Calculated properties

Calculations on an isolated system of one neutral chlorine atom and one neutral calcium atom (different orbitals for different spins, lowest state found) with scalar-relativistic r²SCAN (remark: spin-contaminated, so the true ground state's may differ) yield a net number of unpaired spins (0.15 Å apart) of 1, a net number of unpaired spins (0.25 Å apart) of 1, a net number of unpaired spins (0.5 Å apart) of 1 and a net number of unpaired spins (0.7 Å apart) of 1.
With scalar-relativistic r²SCAN, we obtain for an isolated pair of neutral Ne and Si atoms (lowest electronic state found, spin-unrestricted) a net number of unpaired spins (0.1 Å apart) of 0.00, a net number of unpaired spins (0.125 Å apart) of 0.00, a net number of unpaired spins (0.15 Å apart) of 0.00, a net number of unpaired spins (0.2 Å apart) of 0.00, a net number of unpaired spins (0.25 Å apart) of 0.00 and a net number of unpaired spins (0.3 Å apart) of 0.00.